reaction MoHCp2* → MoH(Cp)* + (Cp)* on Mo(111) by harmonic transition-state theory on r2SCAN+rVV10//rev-vdW-DF2 (remark: the same calculation in rev-vdW-DF2 missed its lab check on barriers; the barrier may be too low, as DFT didn't follow the whole path; the barrier may be far too high, as the path may not begin at the reactant's lowest pose) => log10 k_f(200 °C) in s⁻¹ 6.6, log10 k_f(300 °C) in s⁻¹ 7.5, log10 k_f(400 °C) in s⁻¹ 8.2, log10 of the reverse rate constant in s⁻¹ at 300 °C, per site at unit coverages 1.7
CH₃CCH* → CH₃CC* + H* on Ru(0001) by harmonic transition-state theory on RPBE//rev-vdW-DF2 => log10 k_f(200 °C) in s⁻¹ 7.4, log10 k_f(300 °C) in s⁻¹ 8.5, log10 k_f(400 °C) in s⁻¹ 9.2, log10 of the reverse rate constant in s⁻¹ at 300 °C, per site at unit coverages 6.9, log10 of the reaction probability per gas-surface collision at 300 °C 0.0
AlH(CH₃)₂Br* + TaBr₄* → Al(CH₃)₂Br* + TaHBr₄* on Al₃Ta(110) (Al termination) by harmonic transition-state theory on rev-vdW-DF2 (remark: this method missed its lab check on barriers; close to its periodic image, so may depend on the cell's size; the barrier may be too low, as DFT didn't follow the whole path; a much lower path may exist) => log10 of the forward rate constant in site⁻¹ s⁻¹ at 200 °C and unit coverages -10.1, log10 of the forward rate constant in site⁻¹ s⁻¹ at 300 °C and unit coverages -6.3, log10 of the forward rate constant in site⁻¹ s⁻¹ at 400 °C and unit coverages -3.6, log10 of the reverse rate constant in s⁻¹ at 300 °C, per site at unit coverages -5.3
hfac* + N₂H₄* → Hhfac* + NH₂NH* on Rh(111), Hhfac: hexafluoroacetylacetone (enol), hfac: hexafluoroacetylacetonate by harmonic transition-state theory on RPBE//rev-vdW-DF2 (remark: the saddle has no imaginary mode on a rigid slab; a lower minimum lies just before the saddle) => log10 of the forward rate constant in site⁻¹ s⁻¹ at 200 °C and unit coverages 12.0, log10 of the forward rate constant in site⁻¹ s⁻¹ at 300 °C and unit coverages 11.9, log10 of the forward rate constant in site⁻¹ s⁻¹ at 400 °C and unit coverages 11.8